{"formula": "ordered LaPdSi1.5Ge0.5", "sg": "Amm2, No. 38", "xc": "optB88-vdW", "calculated band gap [eV]": 0.00}
{"formula": "V-Pt compound VPt8", "sg": "I4/mmm, No. 139", "xc": "r²SCAN", "calculated band gap [eV]": 0.00}
{"formula": "MgPb2SSe2 (100) surface", "sg": "Imm2, No. 44", "case": "4.1 Å thick film", "xc": "HSE06", "calculated band gap [eV]": 2.60}
{"formula": "BaAg2SnS3Te", "sg": "P1, No. 1", "xc": "HSE06", "calculated band gap [eV]": 1.34}
{"formula": "Cu2PS4", "sg": "I-42m, No. 121", "xc": "PBEsol", "calculated band gap [eV]": 0.00}
{"formula": "copper(II) hexafluorozirconate (CuZrF6)", "sg": "C2/m, No. 12", "case": "(001) facet, 4.1 Å thick film", "xc": "HSE06", "remark": "doubtful", "calculated band gap [eV]": 5.03}
{"formula": "ordered Ta0.5Nb0.5Ge2", "sg": "C2/m, No. 12", "xc": "r²SCAN", "calculated band gap [eV]": 0.00}
{"formula": "Ir-Zn compound Ir3Zn2", "sg": "R-3m, No. 166", "case": "(10-11) facet, 7.1 Å thick film", "xc": "HSE06", "calculated band gap [eV]": 0.00}
{"formula": "Ga13C2 (gallium carbide)", "sg": "R-3m, No. 166", "xc": "HSE06", "calculated band gap [eV]": 0.00}
{"formula": "Ba5RhAu2", "sg": "Pbam", "case": "(010) surface, 13.4 Å film", "xc": "HISS", "calculated band gap [eV]": 0.00}
{"formula": "Zr-Ni-Au compound Zr2Ni2Au", "sg": "P4/mbm, No. 127", "case": "(101) facet, 10.4 Å thick film", "xc": "vdW-DF-cx", "calculated band gap [eV]": 0.00}
{"formula": "silver(II,III) oxide (Ag3O4)", "sg": "P21/c, No. 14", "xc": "PBEsol", "calculated band gap [eV]": 0.00}